We ran ωB97X-D3(BJ) on gaseous ScCl3(OMe2)⁻ (doublet, anion of: trichloro(dimethyl ether)scandium) and found that its Hirshfeld charge q(Sc) is 0.16 e, its lowest Cl Hirshfeld atomic charge is -0.42 e, its Hirshfeld charge of the most positive chlorine atom is -0.41 e, its Hirshfeld charge on the dimethyl ether ligand is 0.08 e, its Hirshfeld ρs(Sc) is 0.88 and its Hirshfeld spin population on each Cl atom is 0.02. When gaseous ScOBr⁺ (doublet, cation of: bromooxoscandium) is calculated with ωB97X-D3(BJ), the Hirshfeld charge q(Sc) is 1.16 e, the Hirshfeld charge q(O) is -0.34 e, the Hirshfeld charge q(Br) is 0.18 e, the Hirshfeld ρs(Sc) is -0.02, the Hirshfeld ρs(O) is 0.39 and the Hirshfeld ρs(Br) is 0.63. When gaseous Sc(MeCp)2⁺ (singlet, cation of: bis(methylcyclopentadienyl)scandium) is calculated with ωB97X-D3(BJ), the Hirshfeld charge q(Sc) is 0.66 e and the Hirshfeld charge on each methylcyclopentadienyl ligand is 0.17 e. When gaseous ScCp3⁻ (doublet, anion of: tris(cyclopentadienyl)scandium) is calculated with ωB97X-D3(BJ), the Hirshfeld charge q(Sc) is 0.29 e, the Hirshfeld charge of each Cp ring is -0.43 e, the Hirshfeld ρs(Sc) is 0.74 and the Hirshfeld spin population on each cyclopentadienyl ligand is 0.09.